Simulation summary

Formula & System & Theory & Remark & Minimum incident He ion energy to reach the recoil threshold [eV] & Minimum incident Ne ion energy to reach the recoil threshold [eV] & Minimum incident Ar ion energy to reach the recoil threshold [eV] & Minimum incident Kr ion energy to reach the recoil threshold [eV] & Minimum incident Xe ion energy to reach the recoil threshold [eV] & Critical electron-beam energy for recoil ejection [keV] \\
\hline
chlorinated m-HfO$_{2}$($\bar{1}$11) with 2.3 terminal Cl and 6.9 bridging Cl per nm² & recoil ejection of O from the surface, kick 25° from the outward normal at a random open azimuth to the O atom, which has 3 O-Hf bonds to the surface and lies 2.20 Å below the highest atom, 1.31 nm² cell at 0 K & r²SCAN molecular dynamics & not checked against measurements; it passes close to another atom; from the kinematics of one elastic head-on hit from behind, so not a sputtering threshold & 17.7 & 11.5 & 13.9 & 21.0 & 29.2 & 76.7 \\
reconstructed amorphous SiO$_{2}$ with free OH, plus 0.7 HF per nm² & recoil ejection of F from the surface, kick along the outward normal to the F atom, which has 1 F-Si bond to the surface and is outermost, 1.45 nm² cell at 0 K & r²SCAN molecular dynamics & not checked against measurements; a learned potential made the glass; from the kinematics of one elastic head-on hit from behind, so not a sputtering threshold & 14.4 & 8.29 & 9.48 & 13.7 & 18.7 & 67.3 \\